First-principles data

| Compound | Space group | Case | Theory | Result |
|---|---|---|---|---|
| B1 H1 Rh2 | P63/mmc | - | r²SCAN | net magnetic moment 0.0 μB/atom |
| intermetallic ScRh3HgIn | P3m1 | - | r²SCAN | density 11.27 g/cm³; cohesive energy 4.47 eV/atom; states at Fermi level 0.264 per eV per atom |
| intermetallic IrSn | P213 | wavelength: 633, thickness: 10 | PBEsol | mean absorption of a small sphere in water from 700 to 1350 nm 3.6 μm² per μm³; mean ε2 of the transitions between bands from 800 to 2500 nm 28.6 |
| intermetallic ThBi2 | P4/nmm | - | r²SCAN | net magnetic moment 0.0 μB/atom |